When the reaction F* + RuO4 → RuO4F* (bound by one of its O in the place of that F) on amorphous SiO$_{2}$ surface with 4.1 F atoms per nm² (supercell area 1.45 nm², p$_{gas}$ = 10 Pa) is calculated with transition-state theory on optB88-vdW//r²SCAN+rVV10 (remark: r2SCAN+rVV10 missed its lab check on sticking probabilities; one patch of a glass that a learned potential made; the product can fall back, so it assumes a further step that takes 1 s; the product is barely a minimum; the saddle may be that of another motion; the slab has a lower form; with estimated vibrations), the log10 of the site-normalized net reaction rate in s⁻¹ at 150 °C, with competing channels neglected is -24.5, the log10 of the site-normalized net reaction rate in s⁻¹ at 250 °C, with competing channels neglected is -22.2, the log10 of the site-normalized net reaction rate in s⁻¹ at 350 °C, with competing channels neglected is -20.6 and the log10 of the site-normalized net reaction rate in s⁻¹ at 450 °C, with competing channels neglected is -19.5.